Computed values

cubic OsPdBi in F$\bar{4}$3m; r²SCAN (remark: without LO-TO splitting); highest phonon wavenumber at q = 0 (without LO–TO splitting) 176 cm⁻¹
NbMn4In in F-43m; HSE (remark: without LO-TO splitting); highest phonon wavenumber at q = 0 (without LO–TO splitting) 385 cm⁻¹
rhombohedral La$_2$AsBi in R$\bar{3}$m; MACE-MPA-0 (machine-learned potential) (remark: without LO-TO splitting); highest phonon wavenumber at q = 0 (without LO–TO splitting) 136 cm⁻¹
Ta3Pt in Pm-3n; r²SCAN (remark: without LO-TO splitting); highest phonon wavenumber at q = 0 (without LO–TO splitting) 249 cm⁻¹